First-principles data

Task: estimate the HSE06 on r²SCAN geometries result for a Ga atom (bonded to 4 O; 3.18 Å from the defect) at interstitial H (charge -1; as H on metal; nearest metals Ga at 1.6 Å, In at 2.5 Å, Ga at 3.0 Å, Ga at 3.2 Å and Ga at 3.5 Å) in amorphous In-Ga-O with In:Ga = 1:5 (remark: such values missed their lab check; a learned potential made the glass; usually not the lowest form at this charge).
Answer: ⁷¹Ga C_Q 12.4 MHz

Task: estimate the r2SCAN meta-GGA result for the bcc Mo(110) / 1 atomic plane of hcp Ru(0001) / bcc Mo(110) junction (written from the bottom layer up, lattice-matched with 14:15:14 surface cells, strains up to 1.8%, close-packed rows misoriented by 11° at the lower interface and 11° at the upper) (remark: an idealized interface; a layer is distorted or partly rebuilt).
Answer: net sheet charge density of the lower Mo (Bader partitioning) 3.4 e/nm², net charge per unit area of the Ru from Bader analysis -6.7 e/nm² and Bader charge per area on the upper Mo (positive = electron loss) 3.4 e/nm²

Q: What does LDA on r²SCAN+rVV10 geometries give for a free-standing (10-10) film of 6 cation layers cut from wurtzite (P63mc) GaN (2×1 cell, with 2 HCl taken up on each face per 33 Å² cell) (remark: not checked against measurements; sensitive to the arrangement of H)?
A: The absolute vacuum-level difference between the two surfaces is 0.00 eV.

Q: What does r2SCAN meta-GGA give for P:HfO2, monoclinic P21/c, with P on 12.5% and compensating vacancies on 3.12% of the cation sites (0 GPa, Hf27P4O64 quasirandom supercell, single configuration) (remark: not checked against measurements)?
A: The short lattice constant of the pseudocubic cell is 5.123 Å, the median of the three pseudocubic lattice parameters is 5.135 Å and the longest pseudocubic lattice constant is 5.318 Å.